GeBiSbTe4 in R3m, sheet, 2 layers
functional: r2SCAN+rVV10
remark: doubtful
ionization energy: 5.3 eV

BiSbTe3, neutral Te monovacancy (next to 1 Bi and 2 Sb) in a sheet, 20-atom simulation cell
functional: DFT (PBEsol)
remark: doubtful
ionization energy: 4.7 eV